| compound | symmetry | theory | volume per atom [Å3/atom] |
|---|---|---|---|
| TaNbN2 | P321 | GGA-PBEsol | 11.2 |
| SrPdPt | Imma | GGA-PBEsol | 19.6 |
| In2AgAu5O4 | Pm | r²SCAN | 19.2 |
| AlIn2GaP4 | Pm | PET-MAD-S 1.6 (machine-learned potential) | 22.9 |
| ilmenite magnesium metastannate | - | r²SCAN | 11.2 |
| Al5Ga3PAs7 | Cm | revPBE | 23.8 |
| HgGeSe2 | Pmn2_1 | GGA-PBEsol | 23.4 |
| CdHgS2 | R3m | Stillinger-Weber (force field) | 25.0 |